Simulation summary

hexagonal Ho2O3; DFT (r2SCAN); density 9.52 g cm⁻³; ΔE vs. competing phases 51 meV/atom [observed: Ho2O3 (hexagonal): density 8.252 g/cm³]